At the hybrid DFT (HSE06) level, Li2HfBr2I4 (C2/m) shows a crystal density of 4.101 g cm⁻³, a ⟨dNN⟩ of 2.661 Å, an a of 13.09 Å, a b-axis lattice constant of 8.165 Å, a cell length c of 7.053 Å and a conventional-cell β of 112.5 deg.
At the hybrid DFT (HSE06) level, CCd2 (Fm-3m) shows an electronic DOS in a window of about ±0.4 eV centered on the Fermi energy of 0.065 states/eV per atom and a largest normal-mode wavenumber at the simulation cell's Brillouin-zone center of 397.5 cm⁻¹.
According to DFT-LDA, CdMnV (I4mm) has an electronic DOS in a window of about ±0.2 eV centered on the Fermi energy of 0.474 states/eV per atom and an average vF of 1.712 10⁵ m/s.
At the DFT (r2SCAN) level, As6In7P (R3m) (under an applied pressure of 8 GPa) shows a volume per atom of 25.3 A^3/atom.
At the DFT-LDA level, NiO2Pd (R-3m) shows a volume per atom of 10.1 A^3/atom.
According to PBE0, InN5Sc4 (Immm) has a volume per atom of 11.5 A^3/atom.
At the HSE03 level, Fe3GaSi2 (P6/mmm) ((0001) plane strained biaxially by -1.6%) shows an electronic DOS in a window of about ±0.4 eV centered on the Fermi energy of 0.280 states/eV per atom, a maximum spin magnetic moment on a single atom of 2.553 μB, an E_strain of 7.731 meV atom⁻¹ and a mean in-plane stress σ∥ (positive = tensile) of -5.744 GPa.
At the r²SCAN+SOC level, CuHfIn (P63mc) shows a formation energy from the elements of -0.22 eV per atom.